Computed values

formula; case; functional; remark; result
(10-10)-oriented 180° domain wall in Al0.833Sc0.083Y0.083N with the wurtzite structure; zigzag inversion domain wall IDB*, one random distribution of the alloying elements, 216 sites in the model; r²SCAN+rVV10; -; "Al mean bond length (domain interior) 1.906 Å; Sc mean bond length (domain interior) 2.088 Å; Y mean bond length (domain interior) 2.188 Å; average length of the bonds formed by Al at the domain boundary 1.900 Å; average length of the bonds formed by Sc at the domain boundary 2.082 Å; average length of the bonds formed by Y at the domain boundary 2.246 Å"
WO2Br2* → WO2Br* + Br* on W(110); -; harmonic transition-state theory on rev-vdW-DF2; "this method missed its lab check on barriers; a bond is so stretched that an adsorbate may be little more than its pieces"; "log10(k_f/s⁻¹) at 200 °C 8.9; log10(k_f/s⁻¹) at 300 °C 9.6; log10(k_f/s⁻¹) at 400 °C 10.0"
adlayer of CuCp on Al-terminated θ-CuAl2(001); supercell area of 1.83 nm²; rev-vdW-DF2; the surface itself rearranges; "Φ at 5.5 adsorbates per nm² 5.15 eV; q_Bader per adsorbate (average, 5.5 nm⁻²) -1.37 e"
α-cristobalite SiO2(101) slab bearing 4.9 NH2 per square nanometer of surface; band of the rock of NH2 bonded to Si (one mode per cell) at the reacting site before the step N-H* + SiMe3(NMe2) → N-SiMe3* + HNMe2, 1.6 nm² surface cell; DFT-PBEsol; "such values missed their lab check in r2SCAN+rVV10; one of several forms of this termination"; harmonic wavenumber 917 1/cm
In-Ga-Zn oxide (amorphous, 2:1:2 metal atomic ratio); "O vacancy (charge +1; the missing O was bonded to 3 In; nearest metals In at 2.1 Å, In at 2.2 Å, In at 2.6 Å, In at 3.3 Å and Zn at 3.5 Å)"; DFT-r2SCAN; "not checked against measurements; a learned potential made the glass; this form is never the stable one in HSE06"; "second-moment width √M_2 of the full In, Ga and H ESR hyperfine envelope 314.0 mT; standard deviation of the complete electron paramagnetic resonance line shape from hyperfine coupling to all indium, gallium and hydrogen nuclei but the single largest contributor 46.8 mT; unpaired-spin participation ratio relative to the cell size (about 160 atoms) 0.050"
decomposition of adsorbed Mo(CO)5 to adsorbed Mo(CO)4 and adsorbed CO on the Mo(110) surface; -; r²SCAN+rVV10//rev-vdW-DF2; this method puts whole depositions too far uphill; energy change of the surface reaction, each species adsorbed on its own -0.69 eV
Si at the (10-12)[1-210] symmetric tilt grain boundary in hcp Ru; one solute atom per 0.69 nm²; DFT-PBEsol; only its sign in r2SCAN was checked against measurements; solute-induced change in the work of separation per solute atom in the Rice-Wang model, solute staying where cleavage leaves it (negative = embrittling) 0.05 eV
intermediate in the aqueous cleavage of the Si-N bond of Si(OH)3-NHSiH3 (a cluster model of silicon nitride) by H2PO4⁻; "3 further explicit waters, etchant at 1 mol/L, associative path; at this point: adduct"; ωB97M-V/SMD//B3LYP-D4; -; "bond order (Wiberg) of the Si–N linkage to the departing fragment 0.38; IAO charge on the central Si atom 1.85 e; intrinsic atomic orbital (IAO) charge of the departing nitrogen -0.94 e"
a free-standing (111) film of 5 cation layers cut from monoclinic (P21/c) ZrO2; with 3 HCl taken up on each face per 49 Å² cell; r²SCAN+rVV10; not checked against measurements; "average bond distance in metal layer 1 counting inward from the surface (mean of top and bottom) 2.202 Å; average bond distance in metal layer 2 counting inward from the surface (mean of top and bottom) 2.144 Å; average bond distance in metal layer 3 counting inward from the surface (mean of top and bottom) 2.146 Å"
solid Co(C8H12)(C7H7O) (C8H12 has SMILES CC1=C(C)C(C)=C1C, C7H7O has SMILES CC([O-])=C1C=CC=C1); molecular crystal, space group P-1, 2 formula units per primitive cell; r²SCAN+rVV10//rev-vdW-DF2; the same calculation in rev-vdW-DF2 missed its lab check on differences between like compounds; "ΔE_sub (static, no vibrations) 115.4 kJ mol⁻¹; heat of sublimation at 298 K (approximated as static energy − 2RT) 110.4 kJ mol⁻¹"
amorphous HfO2 with 6.7 OH per nm²; inhibitor layer of acetic acid (bound by AcOH + OH* → C2H3O2* + H2O), 1.19 nm² cell; HSE06-D3(BJ)//r²SCAN+rVV10; "r2SCAN+rVV10 missed its lab check on layers' densities and losses; one patch of a glass that a learned potential made"; full-layer coverage, until sites run out or further molecules gain over 1.0 eV less than the first 6.7 molecules per nm²
acetylacetone (enol) adsorbed on Si(110), with one H on each top Si atom; coverage 0.80 per nm², reacted: C5H9O2 (with H from the surface, on Si), 1 C-H bond opened and 1 C-H bond formed; rev-vdW-DF2//r²SCAN+rVV10; "not checked against measurements; other products may be lower"; energy of reactive adsorption from the gas phase, negative for exothermic adsorption -0.93 eV